PET-MAD-S 1.6 (machine-learned potential) predicts that Ca2ZnNAs [P21/m, monoclinic] has a bulk modulus of 63 GPa.